{"formula": "C₈H₁₄O₄", "sg": "#1", "case": "at a pressure of 1 GPa", "xc": "rVV10", "longest distance from C to its first shell of neighbours [Å]": 1.539, "change in volume [%]": -5.644}
{"formula": "Mn₂C", "sg": "#58", "xc": "DFT (PBEsol)", "longest distance from C to its first shell of neighbours [Å]": 1.930}
{"formula": "ScHf₂VC₄", "sg": "#10", "case": "under biaxial strain of -1.5% in the (010) plane", "xc": "r2SCAN meta-GGA", "longest distance from C to its first shell of neighbours [Å]": 2.312, "strain normal to the (010) plane [%]": 0.784}
{"formula": "trifluoroiodomethane", "sg": "#36", "case": "under biaxial strain of -0.75% in the (010) plane", "xc": "HSE06+D3", "longest distance from C to its first shell of neighbours [Å]": 1.335, "strain normal to the (010) plane [%]": -0.001}
{"formula": "HfZr₅C₆", "sg": "#12", "case": "under biaxial strain of +1.5% in the (100) plane", "xc": "r2SCAN meta-GGA", "longest distance from C to its first shell of neighbours [Å]": 2.382, "strain normal to the (100) plane [%]": -0.781}
{"formula": "ordered Hf₂.₅Ti₀.₅CN₂", "sg": "#12", "case": "under biaxial strain of +0.5% in the (001) plane", "xc": "r2SCAN meta-GGA", "longest distance from C to its first shell of neighbours [Å]": 2.269, "strain normal to the (001) plane [%]": -0.242}
{"formula": "benzene chromium tricarbonyl", "sg": "#11", "case": "at a pressure of 3 GPa", "xc": "HSE06+D3", "longest distance from C to its first shell of neighbours [Å]": 1.162, "change in volume [%]": -14.68}
{"formula": "C₁₈H₁₂N₆NiS₄", "sg": "#2", "case": "at a pressure of 1 GPa", "xc": "r2SCAN+D3(BJ)", "longest distance from C to its first shell of neighbours [Å]": 1.404, "change in volume [%]": -5.323}
{"formula": "Hf3NbCN3", "sg": "Amm2", "case": "-1% biaxial strain in the (001) plane", "xc": "r2SCAN meta-GGA", "longest distance from C to its first shell of neighbours [Å]": 2.235, "strain normal to the (001) plane [%]": 0.426}
{"formula": "Sc₂W₂BC₂", "sg": "#1", "case": "under biaxial strain of -0.8% in the (001) plane", "xc": "r2SCAN meta-GGA", "longest distance from C to its first shell of neighbours [Å]": 2.365, "strain normal to the (001) plane [%]": 0.358}
{"formula": "C22H18O2", "sg": "P-1", "case": "at 3 GPa", "xc": "rVV10", "remark": "doubtful: the result may have an error that comes from the set-up or the analysis", "longest distance from C to its first shell of neighbours [Å]": 1.517}
{"formula": "C₂₈H₃₀O₂S₂", "sg": "#2", "xc": "r2SCAN+D3(BJ)", "longest distance from C to its first shell of neighbours [Å]": 1.507}